DFT results

transition-state theory on rev-vdW-DF2//r2SCAN+rVV10 (no better than guessing on published processes) predicts that the initial uptake of bis(ethylcyclopentadienyl)ruthenium with no inhibitor on Si0.5Ge0.5(100)-(2×1), with one H on each dimer atom versus methylated amorphous SiO2 (a model of SiOCH), with 2.8 Si-CH3 and 1.4 OH per nm² (precursor at 10 Pa) (remark: this method missed its lab check on sticking probabilities; first steps on ideal surfaces, not a film's selectivity; one patch of a glass that a learned potential made; the limits are for a further step that takes 1 s or no time; the slab may have a lower form; this approach missed its lab check on selectivity; uptake on SiOCH may be too high) has a lower limit of log10 of the uptake rate on H-terminated SiGe over that on SiOCH (150 °C) of -0.8 and a upper limit of log10 of the uptake rate on H-terminated SiGe over that on SiOCH (150 °C) of 2.2.